Within DD-PBE0 on HSE06 geometries, Ag on Zn's site next to a vacancy of O in wurtzite ZnO (space group P63mc) (charge +2, spin 1/2, about Cs symmetry, nucleus: Ag with 3 O at 2.04 to 2.13 Å, part of the defect and with the most spin) is found to have a Voronoi atomic spin population ρ of 0.398 electrons.
A F-on-O substitution adjacent to a La-on-Hf substitution in ferroelectric orthorhombic HfO$_{2}$ (charge -1, spin 1/2, on the O site with 3 Hf at a mean 2.10 Å, about C1 symmetry, nucleus: Hf with 6 O at 2.07 to 2.40 Å and 1 F at 2.15 Å, with the most spin) was studied in DFT-HSE06 (remark: this charge is never the stable one; the electron may be partly the host's own), where its Voronoi atomic spin population ρ equals 0.279 electrons, its PAW-sphere s spin population of the atom equals 0.002 electrons, its l = 1 component of the spin population in the atom's PAW sphere equals 0.004 electrons and its atomic d spin population ρ$_{d}$ (PAW sphere) equals 0.233 electrons.
Within DFT-HSE06, a Ga-on-P substitution in zinc-blende InP (charge 0, spin 1, about C3v symmetry, nucleus: In with 4 P at 2.56 Å, 6.46 Å from the atom with the most spin, mean of 6 alike) (remark: the ground state is unsure) is found to have a Voronoi atomic spin population ρ of 0.013 electrons, a PAW-sphere s spin population of the atom of 0.002 electrons, a l = 1 component of the spin population in the atom's PAW sphere of 0.011 electrons and an atomic d spin population ρ$_{d}$ (PAW sphere) of 0.004 electrons.
A Cl-on-C substitution adjacent to F at an interstitial site in 4H-CSi (4H polytype, charge -1, spin 1/2, on the hexagonal site of C, about C1 symmetry, nucleus: Si with 3 C at 1.83 to 1.84 Å, 1 Cl at 2.53 Å and 2 Si at 2.64 Å, with the most spin) was studied in DD-PBE0 on HSE06 geometries, where its Voronoi atomic spin population ρ equals 0.296 electrons.
Within r2SCAN on HSE06 geometries, In on Sn's site next to interstitial H in rutile SnO2 (space group P42/mnm) (charge +1, spin 1/2, about C1 symmetry, nucleus: Sn with 6 O at 2.04 to 2.09 Å, 4.78 Å from the atom with the most spin) is found to have a Voronoi atomic spin population ρ of 0.000 electrons.
A F-on-O substitution adjacent to a missing La atom in hexagonal La$_{2}$O$_{3}$ (charge -3, spin 1/2, on the O site with 4 La at a mean 2.39 Å, about Cs symmetry, nucleus: La with 7 O at 2.33 to 2.70 Å, 3.87 Å from the atom with the most spin, mean of 2 alike) was studied in r2SCAN on HSE06 geometries, where its Voronoi atomic spin population ρ equals 0.007 electrons.
Within DFT-HSE06, Ti at an interstitial site in diamond cubic Si (charge 0, spin 1, about C3v symmetry, nucleus: Ti with 10 Si at 2.43 to 2.78 Å, part of the defect and with the most spin) (remark: the ground state is unsure) is found to have a Voronoi atomic spin population ρ of 1.290 electrons, a PAW-sphere s spin population of the atom of 0.011 electrons, a l = 1 component of the spin population in the atom's PAW sphere of 0.014 electrons and an atomic d spin population ρ$_{d}$ (PAW sphere) of 1.093 electrons.
Within DD-PBE0 on HSE06 geometries, an Al-on-Si substitution adjacent to a F-on-O substitution in hafnon (HfO$_{4}$Si) (charge +1, spin 1/2, about C1 symmetry, nucleus: Hf with 8 O at 2.05 to 2.29 Å, 2.2 Å from the atom with the most spin) is found to have a Voronoi atomic spin population ρ of -0.010 electrons.